DFT results

crystal, space group, case, method, remark, defect formation enthalpy ΔH_f [eV]
orthorhombic Co₅B₁₆, #51, "neutral vacancy on the boron sublattice (V(B)), site 2e at 0.25 0 0.21, B-rich", r2SCAN, -, 0.86
monoclinic Hf₂CuGe, #11, "neutral vacancy on the hafnium sublattice (V(Hf)), site 2e at 0.2 0.25 0.43, Hf-rich", r2SCAN, ends as Cu on Hf's site beside a vacancy of Cu, 3.38
triclinic CaZrGeO₅, #2, "neutral vacancy on the oxygen sublattice (V(O)), site 2i at 0.28 0.37 0.6, O-rich", r2SCAN, -, 4.10
tetragonal ZrSnTe, #129, "neutral vacancy on the tin sublattice (V(Sn)), Sn-rich", r2SCAN, -, 0.95
hexagonal ZrRhSn, #190, "neutral vacancy on the zirconium sublattice (V(Zr)), Zr-rich", r2SCAN, -, 3.06
tetragonal ordered Al₂CSe₀.₅S₀.₅, #82, "neutral vacancy on the selenium sublattice (V(Se)), Se-rich", r2SCAN, -, 4.12
orthorhombic Sc₃Fe₂Si₃, #63, "neutral vacancy on the silicon sublattice (V(Si)), site 8f at 0 0.11 0.04, Si-rich", r2SCAN, -, 3.33
monoclinic C₇H₈O₂S, #14, "neutral vacancy on the oxygen sublattice (V(O)), site 4e at 0.04 0.6 0.18, O-rich", r2SCAN+rVV10, -, 2.45
rhombohedral CaAl₂O(BO₃)₂, #167, "neutral vacancy on the calcium sublattice (V(Ca)), Ca-rich", r2SCAN, -, 11.73
tetragonal CuZn₂GaS₄, #121, "neutral vacancy on the sulfur sublattice (V(S)), S-rich", r2SCAN, -, 3.54
tetragonal ordered MgTe₀.₈S₀.₂, #119, "neutral vacancy on the sulfur sublattice (V(S)), S-rich", r2SCAN+rVV10, -, 4.73
monoclinic Sr₂InTaO₆, #14, "neutral vacancy on the tantalum sublattice (V(Ta)), Ta-rich", r2SCAN, -, 17.40
tetragonal Na₅Tb₄Si₄O₁₆F, #82, "neutral vacancy on the oxygen sublattice (V(O)), site 8g at 0.2 0.76 0.07, O-rich", r2SCAN, -, 6.23
cubic CrIr₃, #221, "neutral vacancy on the iridium sublattice (V(Ir)), Ir-rich", r2SCAN, -, 2.75
tetragonal ordered MgSn₀.₅Si₀.₅P₂, #82, "neutral vacancy on the magnesium sublattice (V(Mg)), site 2c at 0 0.5 0.25, Mg-rich", r2SCAN, -, 4.29
Bi2(SeO3)2(SeO4), C2/c, "neutral O vacancy, site 8f at 0.09 0.01 0.3, O-rich", r2SCAN, -, 0.83
orthorhombic YB₂C, #55, "neutral vacancy on the boron sublattice (V(B)), site 4h at 0.15 0.47 0.5, B-rich", r2SCAN, -, 2.00
hexagonal InTi₄N₃, #194, "neutral vacancy on the nitrogen sublattice (V(N)), site 2a at 0 0 0, N-rich", r2SCAN, -, 3.43
orthorhombic SrPdIn₂, #63, "neutral vacancy on the palladium sublattice (V(Pd)), Pd-rich", r2SCAN, -, 1.65
orthorhombic Ho₃Pt₂Ga₉, #71, "neutral vacancy on the holmium sublattice (V(Ho)), site 4i at 0 0 0.32, Ho-rich", r2SCAN, -, 3.20
monoclinic Sc₂GeO₅, #15, "neutral vacancy on the scandium sublattice (V(Sc)), site 8f at 0.15 0.35 0.94, Sc-rich", r2SCAN, -, 14.36
mullite-type Bi₂Al₄O₉, -, "neutral vacancy on the bismuth sublattice (V(Bi)), Bi-rich", r2SCAN, -, 7.23
rhombohedral Ni3Se2, R32, "neutral Ni vacancy, Ni-rich", r2SCAN, -, 0.30
CaPtSi, P21/c, "neutral Ca vacancy, Ca-rich", r2SCAN, -, 2.89